Simulation summary

According to HSE06, a bismuth substitutional on titanium in anatase TiO2 (net spin moment: 0 μB for charge +1, 1 μB for charge 0) (remark: one charge is never the lowest (negative U); such values missed their lab check) has an energy released on relaxing charge state +1 from the equilibrium geometry of charge state 0 to its own of 1.04 eV, a mean number of phonons emitted (Huang–Rhys factor) on relaxing in charge state +1 from the charge 0 geometry of 16, a ħΩ (charge +1, +1/0 configuration coordinate) of 59 meV, an energy released on relaxing charge state 0 from the equilibrium geometry of charge state +1 to its own of 0.99 eV, a mean number of phonons emitted (Huang–Rhys factor) on relaxing in charge state 0 from the charge +1 geometry of 16 and a ħΩ (charge 0, +1/0 configuration coordinate) of 54 meV.

At the r²SCAN+rVV10 on rescaled r²SCAN geometries level, the Ar–vacancy complex in Al [Fm-3m] (Ar coordinated by 12 Al) (remark: not checked against measurements; the small cell strains the interstitial, raising its energy) shows a binding energy of interstitial argon to the vacancy excluding ZPE (positive for attraction) of 3.85 eV and an E_b(Ar–vacancy) for interstitial Ar (positive = bound, incl. r²SCAN ZPE) of 3.85 eV.